Computed values

ordered Zr0.5Ti0.5F3 (Fm-3m) / r²SCAN+U / density 2.98 g/cm³ / energy above competing phases 34 meV/atom
1T-zirconium disulphide (P-3m1) / r2SCAN / density 3.59 g/cm³ / energy above competing phases -62 meV/atom / cohesive energy 5.64 eV/atom; vs expt.: density 3.87 g/cm³ (C6 (CdI2 type), 298 K), cohesive energy 5.98 eV per atom (heats of formation)
InSbSe (C2/m) / r²SCAN+rVV10 / density 6.15 g/cm³ / energy above competing phases 87 meV/atom / cohesive energy 3.06 eV/atom / states at Fermi level 0.28 per eV per atom
chalcopyrite CdSnP2 (I-42d) / r²SCAN+rVV10 / density 4.83 g/cm³ / energy above competing phases -31 meV/atom / cohesive energy 3.13 eV/atom; vs expt.: density 4.853 g/cm³ (chalcopyrite, X-ray)
Hf2Zr2N3 (C2/m) / r2SCAN / density 10.19 g/cm³ / energy above competing phases 31 meV/atom / cohesive energy 7.18 eV/atom / states at Fermi level 0.35 per eV per atom
Y7In3N2 (Cmmm) / PBEsol / density 6.14 g/cm³ / energy above competing phases 38 meV/atom / states at Fermi level 0.46 per eV per atom
Sc3Te2S2 (C2/m) / r²SCAN+rVV10 / density 4.59 g/cm³ / energy above competing phases 47 meV/atom / cohesive energy 5.22 eV/atom / states at Fermi level 0.29 per eV per atom
TmY15O24 (C2) / r2SCAN / density 5.27 g/cm³ / energy above competing phases 1 meV/atom
LiInSi2O6 (C2/c) / r2SCAN / density 4.03 g/cm³ / energy above competing phases 0 meV/atom / cohesive energy 5.69 eV/atom
Cu2BeSiS4 (I-4) / r²SCAN+rVV10 / density 3.70 g/cm³ / energy above competing phases -17 meV/atom / cohesive energy 4.40 eV/atom
Cu2MgSiS4 (Pmn21) / r2SCAN / density 3.44 g/cm³ / energy above competing phases 1 meV/atom / cohesive energy 4.09 eV/atom; vs expt.: density 3.392 g/cm³ (orthorhombic, from X-ray cell)
cubic cadmium difluoride / r2SCAN / density 6.39 g/cm³ / energy above competing phases -860 meV/atom / cohesive energy 3.44 eV/atom; vs expt.: density 6.386 g/cm³ (fluorite, 295 K, X-ray), cohesive energy 229.8 kcal/mol